crystal & case & method & remark & result \\
\hline
pristine (0001) facet of α-phase Al2O3 & surface O atom (bonded to 3 Al, and to Zr of the adsorbate; level with the adsorbate-free surface's top heavy atom; one of 3 alike) beside intact adsorbed Zr(NEtMe)4, θ = 0.73 nm⁻² & HSE06 ΔSCF on r2SCAN+rVV10 geometries & its lab check passed, but had no case like this & BE(O 1s) relative to E_vac of the surface prior to adsorption (single-line experimental calibration) 535.63 eV; O 1s CLS relative to the substrate component 0.40 eV \\
hydroxylated monoclinic HfO2(-111), with 2.3 terminal OH and 2.3 bridging OH per nm² & surface O atom (bonded to 3 Hf, and to Mo of the adsorbate; 1.3 Å below the adsorbate-free surface's top heavy atom) beside the adsorbed product of the step O-H* + Mo(NtBu)2(NMe2)2 → O-Mo(NtBu)2(NMe2)* + HNMe2, coverage 0.76 per nm² & PBEsol ΔSCF on r2SCAN+rVV10 geometries & its lab check passed, but had no case like this; the product may have lower forms & BE(O 1s) relative to E_vac of the surface prior to adsorption (single-line experimental calibration) 535.19 eV; O 1s CLS relative to the substrate component -0.16 eV \\
a-SiO2 (4.1 OH/nm²) & surface O atom (bonded to Si, and to O of the adsorbate; accepting an H bond from O; 2.0 Å below the adsorbate-free surface's top heavy atom) beside adsorbed atomic O, θ = 0.69 nm⁻² & r2SCAN ΔSCF on r2SCAN+rVV10 geometries & its lab check passed, but had no case like this; one small patch, and a learned potential made the glass; the surface is metastable, as it has a lower form; a bond of the surface opens; less sure, as electrons probably drifted into a level that the hole pulls down & BE(O 1s) relative to E_vac of the surface prior to adsorption (single-line experimental calibration) 539.44 eV; O 1s CLS relative to the substrate component 1.24 eV; O 1s final-state shift vs. the substrate line -0.47 eV \\
bare W(110) & O atom (in Cl2MoO; bonded to Mo, and to W of the surface) of the adsorbed product of the step MoO2Cl2 → MoOCl2* + O*, coverage 0.88 per nm² & PBEsol ΔSCF on r2SCAN+rVV10 geometries & its lab check passed, but had no case like this; the product may have lower forms & O 1s binding energy (referenced to the Fermi level, calibrated to one measured line) 530.25 eV \\